Simulation summary

crystal	case	theory	remark	net growth per cycle (GPC) of Mo at 300 °C [atoms/nm²]
Mo(C6H6)2 + 1,3-CHD thermal ALD of Mo on an Mo(110) substrate	doses: 10 Pa for 2 s then 100 Pa for 10 s, with 5 s purges, chd: 1,3-cyclohexadiene	a mean-field microkinetic model on r2SCAN+rVV10//rev-vdW-DF2 (worse than guessing on published processes)	this model missed its lab check; the model has no sink for the precursor's carbon, so any that stays limits growth; no growth of Mo, with solid C favoured; that may be false, as this functional puts deposition too far uphill	0.00